| crystal | space group | case | method | change in volume [%] |
|---|---|---|---|---|
| SiWO5 | I4mm | at 1.5 GPa | PBE | -0.972 |
| CaMgOS | R3m | at 5 GPa | PBEsol | -5.029 |
| TaIrCo2 | P4/mmm | at 15 GPa | PBEsol | -4.439 |
| CoNi3Al4 | P4/mmm | at 6 GPa | PBEsol | -3.104 |
| GeSiP2 | P3m1 | at 1 GPa | rVV10 | -3.107 |
| YNbO4 | P-4m2 | at 4 GPa | PBEsol | -2.131 |
| 1T-HfSe2 | P-3m1 | at 2 GPa | PBE+D3(BJ) | -4.811 |
| ScAlO3 | R3c | at 7.5 GPa | PBEsol | -3.732 |
| Au2O3I | R-3m | at 8 GPa | PBEsol | -9.255 |
| TaNbC2 | R-3m | at 6 GPa | PBEsol | -1.730 |
| Au3Sn | P-6m2 | at 10 GPa | LDA | -6.147 |
| WTiS3Se | P3m1 | at 1.5 GPa | rev-vdW-DF2 | -3.094 |
| GeBi2Te4 | R-3m | at 1.5 GPa | rev-vdW-DF2 | -3.671 |
| Y3Ni13B2 | P6/mmm | at 3 GPa | PBEsol | -1.673 |
| YCl3 | P63/m | at 3 GPa | r²SCAN | -7.136 |
| sigma-phase Ta2Al | - | at 2.5 GPa | r²SCAN | -1.302 |
| Li2MgSb2O7 | I4/mmm | at 6 GPa | PBE | -5.569 |
| Cd5HgSe6 | P-3m1 | at 2 GPa | PBEsol | -2.654 |
| Bi2Te | P4/nmm | at 1.5 GPa | PBE+D3(BJ) | -3.101 |
| ScZnTlC2 | P-4m2 | at 5 GPa | PBE | -7.536 |
| Ge4Si3C3 | R3m | at 1.5 GPa | PBEsol | -1.586 |
| NaLaZr2O6 | P4/mmm | at 4 GPa | PBE | -2.406 |
| NaScO2 | I4_1/amd | at 3 GPa | PBEsol | -2.325 |
| WReSe4 | P-6m2 | at 2 GPa | PBE+D3(BJ) | -3.809 |
| HfSi3C4 | P3m1 | at 20 GPa | r²SCAN | -8.204 |
| SnWO5 | I4mm | at 4 GPa | PBEsol | -3.459 |
| Ga4PAs3 | P3m1 | at 1.5 GPa | PBE | -2.199 |
| PbSi7C4Ge4 | P3m1 | at 7.5 GPa | PBEsol | -7.678 |
| SrCaHf2O6 | P4/mmm | at 2 GPa | LDA | -1.009 |
| Cd4SnS3Te2 | I4mm | at 0.5 GPa | r²SCAN | -0.972 |
| NaInTe2 | I4/mcm | at 1 GPa | r²SCAN | -4.084 |
| Lu2AuAlSe5 | P3m1 | at 0.5 GPa | rev-vdW-DF2 | -1.134 |